DFT results

an isolated pair of neutral Co and Ir atoms, lowest electronic state found, relative to the separate atoms | scalar-relativistic r²SCAN (remark: not checked against measurements) | potential energy of interaction with the atoms 0.8 Å apart: 408.1 eV | potential energy of interaction with the atoms 0.9 Å apart: 236.3 eV
isolated neutral Mn–Ga atom pair, pair energy minus the sum of the isolated-atom energies, lowest state found | scalar-relativistic MP2 (remark: not checked against measurements) | potential energy of interaction with the atoms 0.25 Å apart: 8258.3 eV | potential energy of interaction with the atoms 0.3 Å apart: 5355.3 eV | potential energy of interaction with the atoms 0.35 Å apart: 3676.0 eV | potential energy of interaction with the atoms 0.4 Å apart: 2550.9 eV | potential energy of interaction with the atoms 0.45 Å apart: 1753.8 eV | potential energy of interaction with the atoms 0.5 Å apart: 1235.4 eV
isolated neutral K–La atom pair, pair energy minus the sum of the isolated-atom energies, lowest state found | scalar-relativistic MP2 (remark: not checked against measurements) | potential energy of interaction with the atoms 2.8 Å apart: 0.562 eV | potential energy of interaction with the atoms 3 Å apart: 0.280 eV
isolated neutral Sr–Ta atom pair, pair energy minus the sum of the isolated-atom energies, lowest state found | scalar-relativistic MP2 (remark: not checked against measurements; lacks spin-orbit coupling, which matters here; less sure, as one determinant describes the pair poorly) | potential energy of interaction with the atoms 2.2 Å apart: 1.344 eV | potential energy of interaction with the atoms 2.4 Å apart: 0.666 eV
isolated neutral Li–Sc atom pair, pair energy minus the sum of the isolated-atom energies, lowest state found | scalar-relativistic CCSD(T) (remark: not checked against measurements) | potential energy of interaction with the atoms 0.7 Å apart: 76.37 eV | potential energy of interaction with the atoms 0.8 Å apart: 50.68 eV | potential energy of interaction with the atoms 0.9 Å apart: 33.29 eV | potential energy of interaction with the atoms 1 Å apart: 21.75 eV | potential energy of interaction with the atoms 1.1 Å apart: 14.30 eV | potential energy of interaction with the atoms 1.2 Å apart: 9.582 eV
isolated neutral S–Sr atom pair, pair energy minus the sum of the isolated-atom energies, lowest state found | scalar-relativistic MP2 (remark: not checked against measurements) | potential energy of interaction with the atoms 0.5 Å apart: 1195.4 eV | potential energy of interaction with the atoms 0.6 Å apart: 677.7 eV | potential energy of interaction with the atoms 0.7 Å apart: 422.2 eV | potential energy of interaction with the atoms 0.8 Å apart: 278.3 eV | potential energy of interaction with the atoms 0.9 Å apart: 186.6 eV | potential energy of interaction with the atoms 1 Å apart: 124.7 eV
isolated neutral Cr–I atom pair, pair energy minus the sum of the isolated-atom energies, lowest state found | scalar-relativistic CCSD(T) (remark: not checked against measurements; less sure, as one determinant describes the pair poorly) | potential energy of interaction with the atoms 0.4 Å apart: 3842.4 eV
an isolated pair of neutral Mg and Mo atoms, lowest electronic state found, relative to the separate atoms | scalar-relativistic Hartree-Fock (remark: not checked against measurements) | potential energy of interaction with the atoms 0.2 Å apart: 9423.4 eV | potential energy of interaction with the atoms 0.25 Å apart: 5807.4 eV | potential energy of interaction with the atoms 0.3 Å apart: 3783.9 eV | potential energy of interaction with the atoms 0.35 Å apart: 2601.1 eV | potential energy of interaction with the atoms 0.4 Å apart: 1870.3 eV | potential energy of interaction with the atoms 0.45 Å apart: 1378.3 eV
isolated neutral Ar–Sb atom pair, pair energy minus the sum of the isolated-atom energies, lowest state found | scalar-relativistic ωB97M-V (remark: not checked against measurements) | potential energy of interaction with the atoms 3.25 Å apart: 0.144 eV | potential energy of interaction with the atoms 3.5 Å apart: 0.053 eV | potential energy of interaction with the atoms 3.75 Å apart: 0.013 eV
isolated neutral As–Y atom pair, pair energy minus the sum of the isolated-atom energies, lowest state found | scalar-relativistic ωB97M-V (remark: not checked against measurements) | potential energy of interaction with the atoms 0.3 Å apart: 8222.6 eV | potential energy of interaction with the atoms 0.35 Å apart: 5558.1 eV | potential energy of interaction with the atoms 0.4 Å apart: 3850.1 eV | potential energy of interaction with the atoms 0.45 Å apart: 2754.2 eV | potential energy of interaction with the atoms 0.5 Å apart: 2040.8 eV | potential energy of interaction with the atoms 0.6 Å apart: 1111.9 eV
an isolated pair of neutral P and Ni atoms, lowest electronic state found, relative to the separate atoms | scalar-relativistic PBE0 (remark: not checked against measurements) | potential energy of interaction with the atoms 1.1 Å apart: 31.41 eV | potential energy of interaction with the atoms 1.2 Å apart: 18.90 eV | potential energy of interaction with the atoms 1.3 Å apart: 10.99 eV | potential energy of interaction with the atoms 1.4 Å apart: 5.877 eV | potential energy of interaction with the atoms 1.5 Å apart: 2.498 eV | potential energy of interaction with the atoms 1.6 Å apart: 0.379 eV
an isolated pair of neutral V and Y atoms, lowest electronic state found, relative to the separate atoms | scalar-relativistic PBE0 (remark: not checked against measurements) | potential energy of interaction with the atoms 0.25 Å apart: 9362.8 eV | potential energy of interaction with the atoms 0.3 Å apart: 6195.7 eV | potential energy of interaction with the atoms 0.35 Å apart: 4208.4 eV | potential energy of interaction with the atoms 0.4 Å apart: 2891.5 eV | potential energy of interaction with the atoms 0.45 Å apart: 2064.2 eV | potential energy of interaction with the atoms 0.5 Å apart: 1519.4 eV
isolated neutral Se–Se atom pair, pair energy minus the sum of the isolated-atom energies, lowest state found | scalar-relativistic r²SCAN (remark: not checked against measurements) | potential energy of interaction with the atoms 1.2 Å apart: 55.49 eV | potential energy of interaction with the atoms 1.3 Å apart: 34.91 eV | potential energy of interaction with the atoms 1.4 Å apart: 20.96 eV | potential energy of interaction with the atoms 1.5 Å apart: 11.60 eV | potential energy of interaction with the atoms 1.6 Å apart: 5.395 eV | potential energy of interaction with the atoms 1.8 Å apart: -1.141 eV
isolated neutral He–Ar atom pair, pair energy minus the sum of the isolated-atom energies, lowest state found | scalar-relativistic Hartree-Fock (remark: the same calculation in r2SCAN missed its lab check on noble gases' repulsion below 80 eV) | potential energy of interaction with the atoms 2 Å apart: 0.712 eV | potential energy of interaction with the atoms 2.2 Å apart: 0.339 eV | potential energy of interaction with the atoms 2.4 Å apart: 0.159 eV | potential energy of interaction with the atoms 2.6 Å apart: 0.074 eV | potential energy of interaction with the atoms 2.8 Å apart: 0.034 eV
isolated neutral As–Te atom pair, pair energy minus the sum of the isolated-atom energies, lowest state found | scalar-relativistic LDA (remark: not checked against measurements; the basis may hold a barely bound electron too tightly) | potential energy of interaction with the atoms 0.4 Å apart: 4857.3 eV
isolated neutral Si–Nb atom pair, pair energy minus the sum of the isolated-atom energies, lowest state found | scalar-relativistic PBE0 (remark: not checked against measurements) | potential energy of interaction with the atoms 1.8 Å apart: 0.090 eV | potential energy of interaction with the atoms 2 Å apart: -1.999 eV
isolated neutral Fe–Au atom pair, pair energy minus the sum of the isolated-atom energies, lowest state found | scalar-relativistic LDA (remark: not checked against measurements) | potential energy of interaction with the atoms 0.8 Å apart: 424.8 eV | potential energy of interaction with the atoms 0.9 Å apart: 252.1 eV | potential energy of interaction with the atoms 1 Å apart: 153.6 eV | potential energy of interaction with the atoms 1.1 Å apart: 95.41 eV | potential energy of interaction with the atoms 1.2 Å apart: 59.88 eV | potential energy of interaction with the atoms 1.3 Å apart: 37.18 eV
isolated neutral B–Te atom pair, pair energy minus the sum of the isolated-atom energies, lowest state found | scalar-relativistic CCSD(T) (remark: not checked against measurements) | potential energy of interaction with the atoms 1.6 Å apart: -1.066 eV | potential energy of interaction with the atoms 1.8 Å apart: -3.413 eV
isolated neutral Mn–Ta atom pair, pair energy minus the sum of the isolated-atom energies, lowest state found | scalar-relativistic MP2 (remark: not checked against measurements) | potential energy of interaction with the atoms 0.9 Å apart: 200.8 eV
isolated neutral He–W atom pair, pair energy minus the sum of the isolated-atom energies, lowest state found | scalar-relativistic ωB97M-V (remark: not checked against measurements; lacks spin-orbit coupling, which matters here) | potential energy of interaction with the atoms 1.2 Å apart: 8.190 eV | potential energy of interaction with the atoms 1.3 Å apart: 5.126 eV | potential energy of interaction with the atoms 1.4 Å apart: 3.252 eV | potential energy of interaction with the atoms 1.5 Å apart: 2.131 eV | potential energy of interaction with the atoms 1.6 Å apart: 1.476 eV | potential energy of interaction with the atoms 1.8 Å apart: 0.881 eV
isolated neutral Cr–Pt atom pair, pair energy minus the sum of the isolated-atom energies, lowest state found | scalar-relativistic PBE0 (remark: not checked against measurements) | potential energy of interaction with the atoms 0.3 Å apart: 10335.5 eV | potential energy of interaction with the atoms 0.35 Å apart: 6877.8 eV | potential energy of interaction with the atoms 0.4 Å apart: 4677.0 eV | potential energy of interaction with the atoms 0.45 Å apart: 3276.2 eV | potential energy of interaction with the atoms 0.5 Å apart: 2361.3 eV | potential energy of interaction with the atoms 0.6 Å apart: 1292.1 eV
isolated neutral Cl–Bi atom pair, pair energy minus the sum of the isolated-atom energies, lowest state found | scalar-relativistic CCSD(T) (remark: not checked against measurements) | potential energy of interaction with the atoms 0.4 Å apart: 3881.0 eV | potential energy of interaction with the atoms 0.45 Å apart: 2769.3 eV | potential energy of interaction with the atoms 0.5 Å apart: 2028.1 eV | potential energy of interaction with the atoms 0.6 Å apart: 1166.0 eV | potential energy of interaction with the atoms 0.7 Å apart: 697.2 eV | potential energy of interaction with the atoms 0.8 Å apart: 426.8 eV
isolated neutral Pd–In atom pair, pair energy minus the sum of the isolated-atom energies, lowest state found | scalar-relativistic Hartree-Fock (remark: not checked against measurements) | potential energy of interaction with the atoms 0.8 Å apart: 625.8 eV | potential energy of interaction with the atoms 0.9 Å apart: 391.9 eV | potential energy of interaction with the atoms 1 Å apart: 253.6 eV | potential energy of interaction with the atoms 1.1 Å apart: 165.6 eV | potential energy of interaction with the atoms 1.2 Å apart: 109.4 eV | potential energy of interaction with the atoms 1.3 Å apart: 72.68 eV
an isolated pair of neutral Ni and La atoms, lowest electronic state found, relative to the separate atoms | scalar-relativistic ωB97M-V (remark: not checked against measurements) | potential energy of interaction with the atoms 1.3 Å apart: 29.84 eV | potential energy of interaction with the atoms 1.4 Å apart: 17.08 eV | potential energy of interaction with the atoms 1.5 Å apart: 9.128 eV | potential energy of interaction with the atoms 1.6 Å apart: 4.249 eV | potential energy of interaction with the atoms 1.8 Å apart: -0.430 eV | potential energy of interaction with the atoms 2 Å apart: -1.928 eV
isolated neutral K–Hg atom pair, pair energy minus the sum of the isolated-atom energies, lowest state found | scalar-relativistic r²SCAN (remark: not checked against measurements) | potential energy of interaction with the atoms 1.3 Å apart: 51.71 eV | potential energy of interaction with the atoms 1.4 Å apart: 35.80 eV | potential energy of interaction with the atoms 1.5 Å apart: 25.12 eV | potential energy of interaction with the atoms 1.6 Å apart: 17.86 eV | potential energy of interaction with the atoms 1.8 Å apart: 9.385 eV | potential energy of interaction with the atoms 2 Å apart: 5.132 eV
isolated neutral Sc–Cs atom pair, pair energy minus the sum of the isolated-atom energies, lowest state found | scalar-relativistic Hartree-Fock (remark: not checked against measurements) | potential energy of interaction with the atoms 0.25 Å apart: 11606.2 eV | potential energy of interaction with the atoms 0.3 Å apart: 7472.0 eV | potential energy of interaction with the atoms 0.35 Å apart: 5054.4 eV | potential energy of interaction with the atoms 0.4 Å apart: 3568.1 eV | potential energy of interaction with the atoms 0.45 Å apart: 2608.7 eV | potential energy of interaction with the atoms 0.5 Å apart: 1937.8 eV
isolated neutral He–Mn atom pair, pair energy minus the sum of the isolated-atom energies, lowest state found | scalar-relativistic PBE0 (remark: not checked against measurements) | potential energy of interaction with the atoms 0.6 Å apart: 73.13 eV | potential energy of interaction with the atoms 0.7 Å apart: 45.64 eV | potential energy of interaction with the atoms 0.8 Å apart: 29.10 eV | potential energy of interaction with the atoms 0.9 Å apart: 18.72 eV | potential energy of interaction with the atoms 1 Å apart: 12.27 eV | potential energy of interaction with the atoms 1.1 Å apart: 8.325 eV
an isolated pair of neutral S and Os atoms, lowest electronic state found, relative to the separate atoms | scalar-relativistic PBE0 (remark: not checked against measurements; lacks spin-orbit coupling, which matters here) | potential energy of interaction with the atoms 1 Å apart: 124.0 eV | potential energy of interaction with the atoms 1.1 Å apart: 76.24 eV | potential energy of interaction with the atoms 1.2 Å apart: 45.66 eV | potential energy of interaction with the atoms 1.3 Å apart: 26.40 eV | potential energy of interaction with the atoms 1.4 Å apart: 14.20 eV | potential energy of interaction with the atoms 1.5 Å apart: 6.499 eV
isolated neutral Zr–I atom pair, pair energy minus the sum of the isolated-atom energies, lowest state found | scalar-relativistic PBE0 (remark: not checked against measurements) | potential energy of interaction with the atoms 0.35 Å apart: 8299.3 eV | potential energy of interaction with the atoms 0.4 Å apart: 5691.2 eV | potential energy of interaction with the atoms 0.45 Å apart: 4077.2 eV | potential energy of interaction with the atoms 0.5 Å apart: 3032.6 eV | potential energy of interaction with the atoms 0.6 Å apart: 1755.6 eV | potential energy of interaction with the atoms 0.7 Å apart: 1029.7 eV
isolated neutral Te–Bi atom pair, pair energy minus the sum of the isolated-atom energies, lowest state found | scalar-relativistic ωB97M-V (remark: not checked against measurements; lacks spin-orbit coupling, which matters here) | potential energy of interaction with the atoms 2 Å apart: 3.999 eV | potential energy of interaction with the atoms 2.2 Å apart: -0.235 eV | potential energy of interaction with the atoms 2.4 Å apart: -1.895 eV
isolated neutral W–Pb atom pair, pair energy minus the sum of the isolated-atom energies, lowest state found | scalar-relativistic PBE0 (remark: not checked against measurements) | potential energy of interaction with the atoms 0.45 Å apart: 7967.0 eV | potential energy of interaction with the atoms 0.5 Å apart: 5536.7 eV | potential energy of interaction with the atoms 0.6 Å apart: 2855.5 eV | potential energy of interaction with the atoms 0.7 Å apart: 1590.0 eV | potential energy of interaction with the atoms 0.8 Å apart: 925.8 eV | potential energy of interaction with the atoms 0.9 Å apart: 559.0 eV
isolated neutral N–Re atom pair, pair energy minus the sum of the isolated-atom energies, lowest state found | scalar-relativistic ωB97M-V (remark: not checked against measurements; lacks spin-orbit coupling, which matters here) | potential energy of interaction with the atoms 1.4 Å apart: -2.463 eV | potential energy of interaction with the atoms 1.5 Å apart: -4.326 eV